BaCa₂P₂ (barium calcium phosphide) (P-3m1, trigonal), (10-11) facet, 14.5 Å thick film
functional: DFT (LDA)
remark: doubtful: it includes the strain energy of another functional's geometry
surface energy: 0.6 J/m²

YRuSi (Pnma), (010) surface, 4.3 Å film
functional: DFT-r2SCAN
surface energy: 1.6 J/m²